{"formula": "ThNH", "sg": "P4/nmm", "xc": "r2SCAN", "B0 [GPa]": 95}
{"formula": "NaWO3", "sg": "C2/m", "xc": "r2SCAN", "B0 [GPa]": 185}